Simulation summary

We ran ωB97M-V//ωB97X-D3(BJ) on the vapor-phase conversion of WOF4 and CO to WF4 and CO2 via oxygen transfer and found that its Eckart tunnelling correction κ for the highest-energy TS at 100 °C is 1.2, its Eckart tunnelling correction κ for the highest-energy TS at 200 °C is 1.1, its Eckart tunnelling correction κ for the highest-energy TS at 300 °C is 1.1 and its Eckart tunnelling correction κ for the highest-energy TS at 400 °C is 1.1.
We ran ωB97M-V//ωB97X-D3(BJ) on the gas-phase oxidative addition Rh(C2H4)(acac) + Si2H6 → Rh(C2H4)(SiH3)2(acac) (acac: acetylacetonate) and found that its Eckart tunnelling correction κ for the highest-energy TS at 100 °C is 1, its Eckart tunnelling correction κ for the highest-energy TS at 200 °C is 1, its Eckart tunnelling correction κ for the highest-energy TS at 300 °C is 1 and its Eckart tunnelling correction κ for the highest-energy TS at 400 °C is 1.
We ran ωB97M-V//ωB97X-D3(BJ) on the gas-phase reaction Ru(cyclo[CHCHCHCHN])(EtCp) + Si(NH2)4 → Ru(NHSi(NH2)3)(EtCp) + cyclo[CHCHCHCHNH] (second reactant: a molecular model of an amino group; surface modeled: silicon nitride) (remark: another of the model's groups binds in the highest saddle, which may lie too low) and found that its Eckart tunnelling correction κ for the highest-energy TS at 100 °C is 1, its Eckart tunnelling correction κ for the highest-energy TS at 200 °C is 1, its Eckart tunnelling correction κ for the highest-energy TS at 300 °C is 1 and its Eckart tunnelling correction κ for the highest-energy TS at 400 °C is 1.
When the gas-phase ligand exchange WOCl4 + Al(N(CH3)2)3 → WO(N(CH3)2)Cl3 + Al(N(CH3)2)2Cl is calculated with ωB97M-V//ωB97X-D3(BJ), the Eckart tunnelling correction κ for the highest-energy TS at 100 °C is 1, the Eckart tunnelling correction κ for the highest-energy TS at 200 °C is 1, the Eckart tunnelling correction κ for the highest-energy TS at 300 °C is 1 and the Eckart tunnelling correction κ for the highest-energy TS at 400 °C is 1.
We ran ωB97M-V//ωB97X-D3(BJ) on the exchange reaction Rh(CH2CHCH2)3(g) + SiH2Cl2(g) → RhH(CH2CHCH2)2(g) + SiHCl2CH2CHCH2(g) and found that its Eckart tunnelling correction κ for the highest-energy TS at 100 °C is 1, its Eckart tunnelling correction κ for the highest-energy TS at 200 °C is 1, its Eckart tunnelling correction κ for the highest-energy TS at 300 °C is 1 and its Eckart tunnelling correction κ for the highest-energy TS at 400 °C is 1.
We ran ωB97M-V//ωB97X-D3(BJ) on the gas-phase reaction C6H5NH2 + Si(NH2)(OSiH3)3 → NH3 + Si(OSiH3)3(NHC6H5) (second reactant: a molecular model of an amino group on oxide; surface modeled: silicon oxynitride) and found that its Eckart tunnelling correction κ for the highest-energy TS at 100 °C is 3.7, its Eckart tunnelling correction κ for the highest-energy TS at 200 °C is 2.1, its Eckart tunnelling correction κ for the highest-energy TS at 300 °C is 1.6 and its Eckart tunnelling correction κ for the highest-energy TS at 400 °C is 1.4.
When the gas-phase reaction HN(CH3)2 + SiF(OSiH3)3 → HF + Si(OSiH3)3(N(CH3)2) (second reactant: a molecular model of a fluoride; surface modeled: silica) is calculated with ωB97M-V//ωB97X-D3(BJ), the Eckart tunnelling correction κ for the highest-energy TS at 100 °C is 1, the Eckart tunnelling correction κ for the highest-energy TS at 200 °C is 1, the Eckart tunnelling correction κ for the highest-energy TS at 300 °C is 1 and the Eckart tunnelling correction κ for the highest-energy TS at 400 °C is 1.
We ran ωB97M-V//ωB97X-D3(BJ) on the gas-phase ligand exchange Cu(Me-amd) + BH3 → CuH + BH2N(C(CH3)(NCH3))(CH3) (Me-amd: N,N'-dimethylacetamidinate) and found that its Eckart tunnelling correction κ for the highest-energy TS at 100 °C is 1, its Eckart tunnelling correction κ for the highest-energy TS at 200 °C is 1, its Eckart tunnelling correction κ for the highest-energy TS at 300 °C is 1 and its Eckart tunnelling correction κ for the highest-energy TS at 400 °C is 1.
We ran ωB97M-V//ωB97X-D3(BJ) on the gas-phase silylation SiCl4 + SiHCl3 → Si2Cl6 + HCl and found that its Eckart tunnelling correction κ for the highest-energy TS at 100 °C is 2.3, its Eckart tunnelling correction κ for the highest-energy TS at 200 °C is 1.6, its Eckart tunnelling correction κ for the highest-energy TS at 300 °C is 1.4 and its Eckart tunnelling correction κ for the highest-energy TS at 400 °C is 1.3.
When the gas-phase reaction HfCpCl3 + Si(CH3)(OSiH3)3 → Hf(CH3)CpCl2 + SiCl(OSiH3)3 (second reactant: a molecular model of a methyl; surface modeled: a low-k organosilicate) is calculated with ωB97M-V//ωB97X-D3(BJ) (remark: another of the model's groups binds in the highest saddle, which may lie too low), the Eckart tunnelling correction κ for the highest-energy TS at 100 °C is 1, the Eckart tunnelling correction κ for the highest-energy TS at 200 °C is 1, the Eckart tunnelling correction κ for the highest-energy TS at 300 °C is 1 and the Eckart tunnelling correction κ for the highest-energy TS at 400 °C is 1.
We ran ωB97M-V//ωB97X-D3(BJ) on the gas-phase oxidative addition of CH4 to Rh(acac) giving RhH(acac)(CH3) (acac: acetylacetonate) and found that its Eckart tunneling correction factor for the highest transition state on the singlet pathway at 100 °C is 1, its Eckart tunneling correction factor for the highest transition state on the singlet pathway at 200 °C is 1, its Eckart tunneling correction factor for the highest transition state on the singlet pathway at 300 °C is 1 and its Eckart tunneling correction factor for the highest transition state on the singlet pathway at 400 °C is 1.
We ran ωB97M-V//ωB97X-D3(BJ) on the gas-phase conversion of SiCl(CH3)3 to SiCl(CH3)2(NHNH2) via protonolysis by N2H4 with release of CH4 and found that its Eckart tunnelling correction κ for the highest-energy TS at 100 °C is 3.5, its Eckart tunnelling correction κ for the highest-energy TS at 200 °C is 2, its Eckart tunnelling correction κ for the highest-energy TS at 300 °C is 1.6 and its Eckart tunnelling correction κ for the highest-energy TS at 400 °C is 1.4.
When the gas-phase protolysis MoOCl4 + CH3CH(CH3)OH → MoO(CH3CH(CH3)O)Cl3 + HCl is calculated with ωB97M-V//ωB97X-D3(BJ), the Eckart tunnelling correction κ for the highest-energy TS at 100 °C is 1, the Eckart tunnelling correction κ for the highest-energy TS at 200 °C is 1, the Eckart tunnelling correction κ for the highest-energy TS at 300 °C is 1 and the Eckart tunnelling correction κ for the highest-energy TS at 400 °C is 1.
We ran ωB97M-V//ωB97X-D3(BJ) on the gas-phase reaction Hf(CH3O)(MeCp)2(CH3) + C6H5OH → Hf(OC6H5)(CH3O)(MeCp)2 + CH4 (second reactant: a molecular model of a phenolic hydroxyl; surface modeled: an oxidised carbon mask, or a resist) and found that its Eckart tunnelling correction κ for the highest-energy TS at 100 °C is 1.8, its Eckart tunnelling correction κ for the highest-energy TS at 200 °C is 1.5, its Eckart tunnelling correction κ for the highest-energy TS at 300 °C is 1.3 and its Eckart tunnelling correction κ for the highest-energy TS at 400 °C is 1.2.
We ran ωB97M-V//ωB97X-D3(BJ) on the vapor-phase conversion of Rh(CH2CHCH2)(CO)2 into Rh(CH2CHCH2)(SiH3)2(CO)2 via Si2H6 oxidative addition and found that its Eckart tunnelling correction κ for the highest-energy TS at 100 °C is 1, its Eckart tunnelling correction κ for the highest-energy TS at 200 °C is 1, its Eckart tunnelling correction κ for the highest-energy TS at 300 °C is 1 and its Eckart tunnelling correction κ for the highest-energy TS at 400 °C is 1.
When the gas-phase conversion of Ni(CH2CHCH2)2 to Ni(CH2CHCH2)(HCOO) via protonolysis by HCOOH with release of CH3CHCH2 is calculated with ωB97M-V//ωB97X-D3(BJ), the Eckart tunnelling correction κ for the highest-energy TS at 100 °C is 2.9, the Eckart tunnelling correction κ for the highest-energy TS at 200 °C is 1.9, the Eckart tunnelling correction κ for the highest-energy TS at 300 °C is 1.5 and the Eckart tunnelling correction κ for the highest-energy TS at 400 °C is 1.4.
We ran ωB97M-V//ωB97X-D3(BJ) on the exchange reaction Si(CH3)4(g) + SiH2Cl2(g) → SiCl(CH3)3(g) + SiH2ClCH3(g) and found that its Eckart tunnelling correction κ for the highest-energy TS at 100 °C is 1, its Eckart tunnelling correction κ for the highest-energy TS at 200 °C is 1, its Eckart tunnelling correction κ for the highest-energy TS at 300 °C is 1 and its Eckart tunnelling correction κ for the highest-energy TS at 400 °C is 1.
We ran ωB97M-V//ωB97X-D3(BJ) on the exchange reaction MoF6(g) + Zn(C2H5)2(g) → Mo(C2H5)F5(g) + Zn(C2H5)F(g) and found that its Eckart tunnelling correction κ for the highest-energy TS at 100 °C is 1, its Eckart tunnelling correction κ for the highest-energy TS at 200 °C is 1, its Eckart tunnelling correction κ for the highest-energy TS at 300 °C is 1 and its Eckart tunnelling correction κ for the highest-energy TS at 400 °C is 1.
We ran ωB97M-V//ωB97X-D3(BJ) on the gas-phase reaction Ru(C2H5)Cp(CO)2 + HOSiH2OSiH2OH → Ru(OSiH2OSiH2OH)Cp(CO)2 + C2H6 (second reactant: a molecular model of a pair of neighbouring silanols; surface modeled: silica) and found that its Eckart tunnelling correction κ for the highest-energy TS at 100 °C is 1, its Eckart tunnelling correction κ for the highest-energy TS at 200 °C is 1, its Eckart tunnelling correction κ for the highest-energy TS at 300 °C is 1 and its Eckart tunnelling correction κ for the highest-energy TS at 400 °C is 1.
When the gas-phase ligand exchange Rh(acac)(cod) + Al(CH3)3 → Rh(CH3)(cod) + Al(acac)(CH3)2 (acac: acetylacetonate, cod: 1,5-cyclooctadiene) is calculated with ωB97M-V//ωB97X-D3(BJ), the Eckart tunnelling correction κ for the highest-energy TS at 100 °C is 1, the Eckart tunnelling correction κ for the highest-energy TS at 200 °C is 1, the Eckart tunnelling correction κ for the highest-energy TS at 300 °C is 1 and the Eckart tunnelling correction κ for the highest-energy TS at 400 °C is 1.
When the gas-phase ligand exchange Ta(CH3)3Cl2 + Si2H6 → TaH(CH3)3Cl + SiH3SiH2Cl is calculated with ωB97M-V//ωB97X-D3(BJ), the Eckart tunnelling correction κ for the highest-energy TS at 100 °C is 1, the Eckart tunnelling correction κ for the highest-energy TS at 200 °C is 1, the Eckart tunnelling correction κ for the highest-energy TS at 300 °C is 1 and the Eckart tunnelling correction κ for the highest-energy TS at 400 °C is 1.
When the gas-phase abstraction Ta((CH3)3CN)(N(CH3)2)3 + H → Ta(CH3C(CH2)(CH3)N)(N(CH3)2)3 + H2 is calculated with ωB97M-V//ωB97X-D3(BJ), the Eckart tunnelling correction κ for the highest-energy TS at 100 °C is 3.8, the Eckart tunnelling correction κ for the highest-energy TS at 200 °C is 2.2, the Eckart tunnelling correction κ for the highest-energy TS at 300 °C is 1.7 and the Eckart tunnelling correction κ for the highest-energy TS at 400 °C is 1.5.
We ran ωB97M-V//ωB97X-D3(BJ) on the gas-phase reaction Si(CH3)3(NHSi(CH3)3) + cyclo[OSiH2OSiH2OSiH2] → Si(CH3)3(NHSiH2OSiH2OSiH2OSi(CH3)3) (second reactant: a molecular model of a siloxane ring of three Si; surface modeled: silica) and found that its Eckart tunnelling correction κ for the highest-energy TS at 100 °C is 1, its Eckart tunnelling correction κ for the highest-energy TS at 200 °C is 1, its Eckart tunnelling correction κ for the highest-energy TS at 300 °C is 1 and its Eckart tunnelling correction κ for the highest-energy TS at 400 °C is 1.
We ran ωB97M-V//ωB97X-D3(BJ) on the gas-phase protolysis SiCl4 + CH3OH → SiCl3OCH3 + HCl and found that its Eckart tunnelling correction κ for the highest-energy TS at 100 °C is 1.1, its Eckart tunnelling correction κ for the highest-energy TS at 200 °C is 1, its Eckart tunnelling correction κ for the highest-energy TS at 300 °C is 1 and its Eckart tunnelling correction κ for the highest-energy TS at 400 °C is 1.